We ran HSE06 on r²SCAN+rVV10 geometries on monoclinic (P21/c) Hf0.5Zr0.5O2 with Y on 6.25% of the cation sites and P on 6.25% of the cation sites (stress-free, one quasi-random Hf14Zr14Y2P2O64 cell) (remark: not checked against measurements) and found that its highest occupied level relative to that of the polar Pca2_1 phase, aligned at the anions is -0.10 eV and its conduction band minimum relative to that of the polar Pca21 phase (aligned at the anions) is -0.25 eV.
When gaseous Sc(SiH3)Cl2 (name: dichloro(silyl)scandium) is calculated with G0W0@ωB97X-D3(BJ)//ωB97X-D3(BJ) (remark: not checked against measurements), the binding energy of occupied level 7 counted down from the HOMO, degenerate levels counted once is 13.4 eV, the binding energy of occupied level 8 counted down from the HOMO, degenerate levels counted once is 17.4 eV and the binding energy of occupied level 9 counted down from the HOMO, degenerate levels counted once is 24.5 eV.
We ran DD-PBE0 on HSE06 geometries on Os_Zr in baddeleyite (ZrO2) (charge +2, spin 1, about C1 symmetry, nucleus: Zr with 7 O at 2.04 to 2.27 Å, 3.46 Å from the atom with the most spin) (remark: hardly checked against measurements for such a metal; the isotropic part is numerically unsure by about 3 MHz; the isotropic part lacks core polarization) and found that its ⁹¹Zr isotropic hyperfine coupling constant is -6.47 MHz.
When substitutional N on an O site near the amorphous SiO2/amorphous InGaZnO4 interface (z = 1.3 Å into amorphous InGaZnO4, with z = 0 at interface 1) is calculated with TASK (remark: one site in one model; one charge is only metastable; the glass itself may hold the carrier; includes a wider rearrangement of the stack; a lower state of another sort isn't counted; an unsure charge correction; its depth differs with its charge; the same calculation in HSE06 missed its lab check), the ε(+7/+5) − E_VBM, a-InGaZnO4 is -0.69 eV.
We ran rev-vdW-DF2 on an ordered monolayer of the amine C18H39N (R-NH2 → RNH2*, R = octadecyl) on bare MgO(100) surface (3.25 × 10¹⁴ molecules/cm², 2 per cell) (remark: this kind of calculation missed its lab check; such changes were mostly too negative) and found that its WF shift vs. uncoated substrate (flat-band vacuum-level step) is -1.26 eV.
When the band of the bend of GeH bonded to three Ge (4 modes per cell) beside the reacting site before the step B2H6(g) → BH3* + BH3(g) (at two bonded surface atoms (bare Ge and bare Ge)) on otherwise H-passivated (110) surface of Ge (1.4 nm² surface cell) is calculated with r²SCAN+rVV10, the intensity-weighted band center in the harmonic approximation is 575 1/cm and the harmonic frequency of the deuterated isotopologue (D replacing H) is 410 1/cm.
When gaseous Mg(O2CH) (name: (formato)magnesium) is calculated with binary-encounter-Bethe (BEB) theory on Hartree-Fock orbitals with an ωB97M-V threshold (remark: this method missed its lab check), the maximum total EI cross section is 7.06 Å².
When Mo(CH2CHCH2)Cp(CO)2 adsorbed on Mo(110) precovered with 9.1 NH per nm² (supercell area of 1.75 nm²) is calculated with r²SCAN+rVV10//rev-vdW-DF2 (remark: the same calculation in rev-vdW-DF2 missed its lab check on clean surfaces; the layer has a lower arrangement that the search missed), the adsorption energy, with more negative values meaning stronger binding is -3.59 eV.
When a Ga atom (bonded to 5 O; 3.24 Å from the defect) at interstitial H (charge -1; as a hydroxyl; nearest metals Ga at 2.4 Å, Ga at 2.6 Å, Zn at 2.6 Å, Ga at 2.7 Å and Zn at 2.9 Å) in a-Ga-Zn-O (cation ratio Ga:Zn = 5:1) is calculated with DFT-r2SCAN (remark: such values missed their lab check; a learned potential made the glass; metals trap two of the electrons; includes a lasting rearrangement of the glass), the ⁷¹Ga C_Q is -15.9 MHz and the quadrupole asymmetry parameter η is 0.45.
When the (La_Hf + F_O) complex in HfO2 (Pca21, #29) (charge -1, spin 1/2, on the O site with 3 Hf at a mean 2.10 Å, about C1 symmetry, nucleus: O with 3 Hf at 2.08 to 2.17 Å and 1 La at 2.77 Å, 2.17 Å from the atom with the most spin) is calculated with DFT-HSE06 (remark: this charge is never the stable one; the electron may be partly the host's own), the ¹⁷O principal hyperfine coupling constant (smallest in magnitude) is -6.91 MHz, the principal component of A(¹⁷O) with the second-largest magnitude is -7.20 MHz, the ¹⁷O A-tensor eigenvalue of largest magnitude is -23.9 MHz and the A_iso^core(¹⁷O) is 3.96 MHz.
We ran optB88-vdW on rev-vdW-DF2 geometries on an ordered monolayer of the phosphonic acid C4H11O3P (R-PO(OH)2 → RPO3H* + ½ H2, R = butyl) on adsorbate-free Re(0001) surface (3.81 × 10¹⁴ molecules/cm², 1 per cell) (remark: not checked against measurements) and found that its monolayer formation energy per molecule from the uncoated substrate and the vapor (negative values favorable) is -2.67 eV.
We ran r²SCAN+rVV10 on rescaled PBEsol geometries on the solute Ru on the (110) surface of W (Im-3m, #229) (unreconstructed vicinal (5 4 -1) surface, steps along [1-11], terrace width 11.6 Å, one Ru per 8.2 Å of step length, Ru adatom at a terrace site) and found that its magnetic moment on the Ru atom is 0.0 μB.
When interstitial O next to interstitial O in β-Si3N4 (P63/m) (net spin 0 μB at charge 0 and 1 μB at charge -1, in a metastable form at charge -1) is calculated with HISS (remark: a lower electronic state was found; such values missed their lab check), the vertical photoluminescence energy for electron capture at charge 0 is 2.67 eV, the E_abs for electron photoemission to the conduction band from q = -1 (vertical) is 5.58 eV, the Eem for hole capture at q = -1 (vertical, if radiative) is 1.04 eV and the optical ionization energy (vertical) for hole detrapping from charge 0 is 3.96 eV.
We ran DFT-HSE06 on a W-site Nb next to a S-site P in an unsupported 2H-WS2 monolayer (remark: such sites, shapes and spins missed their lab check) and found that its Bader charge of the P atom in charge state -2 is -0.65 e.
We ran r²SCAN+rVV10//rev-vdW-DF2 on CH3CH2I(ads) → CH2CH2I(ads) + H(ads) on MeCp-covered Rh(111) (1.9 MeCp/nm²) (supercell area of 1.57 nm²) (remark: the same calculation in rev-vdW-DF2 missed its lab check on clean surfaces' barriers; only an estimate, as no saddle converged; the slab's lower magnetic state isn't used; a reactant or product has no intact minimum; further bonds break past the saddle) and found that its activation barrier relative to the adsorbed reactant is 0.89 eV.
We ran ωB97M-V//r²SCAN+rVV10 on the reaction O-SnBr3* + H2O → O-SnBr2(OH)* + HBr (co-reactant's ligand exchange; following O-H* + SnBr4 → O-SnBr3* + HBr; the grafted Sn is bonded to one O and one OH of the surface) on bixbyite-structure In2O3(111) surface hydroxylated with 3.4 bridge-bonded OH per nm² (1.78 nm² supercell) (remark: not checked against measurements) and found that its pre-reaction adsorption energy, negative when bound is -1.06 eV, its E_rxn (separated products vs. separated reactants) is 0.71 eV, its reaction energy to the adsorbed product state, referenced to the separated reactants, before desorption is 0.42 eV and its ΔE_des of the gaseous product is 0.29 eV.
We ran r²SCAN molecular dynamics on the recoil ejection of SiHF2 from the surface of (110)-oriented Si slab with one Si-H bond per top atom, to which 1.6 HF per nm² is then added (outward momentum normal to the surface imparted to the entire SiHF2 moiety, attached via 1 Si–Si bond with its Si lying 0.91 Å beneath the topmost atom, 1.25 nm² simulation cell, 0 K) (remark: not checked against measurements) and found that its estimated outward translational kinetic energy of emitted SiHF2 far from the surface, given a recoil of 4.869 eV is 0.04 eV and its estimated outward translational kinetic energy of emitted SiHF2 far from the surface, given a recoil of 5.595 eV is 1.25 eV.
We ran transition-state theory with Eckart tunneling on CCSD(T)//ωB97X-D3(BJ) on gas-phase NiCl2 + HN(CH3)2 ⟶ Ni(N(CH3)2)Cl + HCl (remark: the same calculation in ωB97M-V missed its lab check on rates; the pair may be trapped as a complex; its basis overbinds saddles with such heavy atoms, so the barrier is probably too low) and found that its log₁₀ of the second-order rate constant (cm³ molecule⁻¹ s⁻¹) in the infinite-pressure limit at 100 °C is -19.3, its log₁₀ of the second-order rate constant (cm³ molecule⁻¹ s⁻¹) in the infinite-pressure limit at 200 °C is -18.0, its log₁₀ of the second-order rate constant (cm³ molecule⁻¹ s⁻¹) in the infinite-pressure limit at 300 °C is -17.1 and its log₁₀ of the second-order rate constant (cm³ molecule⁻¹ s⁻¹) in the infinite-pressure limit at 400 °C is -16.4.
We ran RPBE on r²SCAN+rVV10 geometries on one Zr atom on free-standing monolayer 1H-MoS2 with Re in place of one Mo (remark: not checked against measurements) and found that its activation energy for penetration of the sheet from the site where it lands is 2.28 eV.
When the (Si_Hf + Al_Zr) complex in ordered Hf0.5Zr0.5O2 (Pc, #7) (polar orthorhombic phase, Hf and Zr in alternate (001) planes, charge 0, spin 1/2, about C1 symmetry, nucleus: Zr with 7 O at 2.03 to 2.33 Å, 3.58 Å from the atom with the most spin) is calculated with DFT-HSE06 (remark: a lower, rearranged state exists; the isotropic part is numerically unsure by about 3 MHz; the isotropic part lacks core polarization), the ⁹¹Zr principal hyperfine coupling constant of smallest magnitude is 2.36 MHz, the intermediate-magnitude principal value of the ⁹¹Zr hyperfine tensor is 2.90 MHz and the largest-magnitude principal value of the ⁹¹Zr hyperfine tensor is 3.19 MHz.
When an O atom (bonded to 1 In and 3 Zn; 3.57 Å from the defect) at an O vacancy (charge +2; the missing O was bonded to 2 In and 2 Zn; nearest metals Zn at 1.9 Å, In at 1.9 Å, Zn at 2.0 Å, In at 2.5 Å and Zn at 3.0 Å) in a-In-Zn-O (cation ratio In:Zn = 1:2) is calculated with DFT-r2SCAN (remark: not checked against measurements; a learned potential made the glass; without the cell's charged background, about 0.2 eV higher per unit of positive charge; with the core hole its sign may differ), the initial-state ΔBE(O 1s) vs. the O mean in the defect-free film is 0.45 eV and the initial-state contribution to the O 1s binding energy shift, referenced to the same atom with no defect present is -0.01 eV.
We ran ωB97M-V//ωB97X-D3(BJ) on the gas-phase dissociative electron attachment e⁻ + LaH(tBu)2 → La(tBu)2 + H⁻ (remark: not checked against measurements) and found that its thermochemical threshold Eth(0 K) is 2.27 eV.
When a shorted capacitor of polar (Pca21) Hf0.5Zr0.5O2 (001) between Ti-ended TiN(111) electrodes (8 cation planes thick, ordered alloy, rock-salt TiN strained to fit the film, abrupt single-domain model, polarization counted from cubic fluorite, polarized from bottom to top, with one added O atom between cation planes 3 and 4 from the bottom, one per 79 Å², neutral cell, planes counted from the interface that the polarization points away from) is calculated with r²SCAN+rVV10 (remark: not checked against measurements; the film became distorted at an interface), the out-of-plane polar displacement of cations relative to anions in cation layer 2 is 0.32 Å, the out-of-plane polar displacement of cations relative to anions in cation layer 3 is 0.33 Å, the out-of-plane polar displacement of cations relative to anions in cation layer 4 is 0.23 Å, the out-of-plane polar displacement of cations relative to anions in cation layer 5 is 0.17 Å, the out-of-plane polar displacement of cations relative to anions in cation layer 6 is 0.18 Å and the out-of-plane polar displacement of cations relative to anions in cation layer 7 is 0.11 Å.
When the aqueous cleavage of the Si-N bond of Si(OH)3-NHSiH3 (a cluster model of silicon nitride) by water (2 further explicit waters, in pure water, associative path) is calculated with ωB97M-V/SMD//B3LYP-D4 (remark: this method missed its lab check; ωB97M-V's Si-N barriers are far below those from measured etch rates), the overall free-energy barrier ΔG‡ (25 °C, largest climb from the reactants or any earlier minimum) is 93.5 kJ/mol and the decadic logarithm of the Eyring–Polanyi rate per bond in s⁻¹ at 25 °C in neat water is -3.6.
When pyridine adsorbed on GaN(0001), with H on three in four of the top Ga atoms (coverage 0.95 × 10¹⁴ cm⁻², molecular state) is calculated with ωB97M-V//r²SCAN+rVV10 (remark: not checked against measurements; the slab has an unscreened polarization field; at best metastable, as a reacted form is lower in r2SCAN+rVV10; a bond of the surface opens), the Ead (negative values indicate attraction to the surface) is -1.75 eV.
We ran ωB97M(2) with measured sublimation enthalpies on the reaction Ni(EtCp)2(g) + 5 CH3CH(CH3)OH(g) → Ni(s) + 5 CH3C(CH3)O(g) + 7 C2H4(g) (remark: the same calculation in ωB97M-V missed its lab check) and found that its 298 K reaction enthalpy is 5.55 eV.
When the reaction N2H4* → 2 NH2* on Ir(111) precovered with 1.9 acac per nm² (1.61 nm² cell, acac: acetylacetonate) is calculated with optB88-vdW//rev-vdW-DF2 (remark: the same calculation in rev-vdW-DF2 missed its lab check on clean surfaces' barriers; the clean surface's cell may differ in width), the ΔETS relative to the clean surface (gas-phase reference for both) is 0.04 eV.
When a Zn atom (bonded to 4 O; 2.52 Å from the defect) at an O vacancy holding two H (charge +2; as one H on metal and a hydroxyl; the missing O was bonded to 2 In and 2 Zn; nearest metals Zn at 1.9 Å, In at 2.2 Å, In at 2.5 Å, Zn at 2.6 Å and Ga at 3.3 Å) in amorphous indium gallium zinc oxide with an atomic ratio of In:Ga:Zn = 1:1:2 is calculated with DFT-r2SCAN (remark: such values missed their lab check; a learned potential made the glass), the C_Q(⁶⁷Zn) is 18.9 MHz and the quadrupole asymmetry parameter η is 0.76.
We ran PBEsol at r²SCAN's lattice on the (F_O + Al_Y) complex in cubic Y2O3 (defect charge +1, C1 point symmetry) and found that its average Al–O bond length over 4 bonds to the defect Al is 1.881 Å and its average F–Y bond length over 3 bonds to the defect F is 2.287 Å.
When I_Se in ordered Mg0.25Zn0.75Se (P-43m, #215) (ordered structure, atoms exchanged with the bulk elements) is calculated with r²SCAN with HSE06 band edges (remark: not converged with the cell's size; not checked against measurements), the formation energy ΔEf with the Fermi level at the center of the bandgap is 0.74 eV and the q minimizing the formation energy E_f(q) at EF = Eg/2 above the VBM is 1 e.
When interstitial Mo in α-Al2O3 (R-3c) (charge +2, spin 1, about S6 symmetry, nucleus: Al with 6 O at 1.81 to 2.03 Å, 2.88 Å from the atom with the most spin, mean of 6 alike) is calculated with DFT-HSE06, the ²⁷Al quadrupolar coupling constant is -2.47 MHz, the η is 0.83, the net unpaired spin inside the atomic Voronoi polyhedron is 0.004 electrons, the local s-channel spin population (PAW-sphere projection) is 0.001 electrons and the integrated d spin density inside the atomic PAW sphere is 0.001 electrons.
We ran DFT-r2SCAN on interstitial O near the a-HfO2/a-InGaZnO4 interface (depth 0.0 Å in amorphous HfO2 measured from interface 1, 2 O bonds in the +2 charge state, 1 Ga + 1 Hf + 1 Zn bonds in the -2 charge state) (remark: one site in one model; the glass itself may hold the carrier; includes a wider rearrangement of the stack; the defect moves or rebonds away from this site; the same calculation in HSE06 missed its lab check) and found that its ε(+1/0) − E_VBM, a-InGaZnO4 is 0.30 eV.